Calculated properties

crystal, symmetry, functional, ΔE_mix vs. Fm-3m BaPbHf2O6 and Fm-3m BaPbZr2O6 [meV per atom]
BaPbHfZrO6, F-43m, r2SCAN, -0.244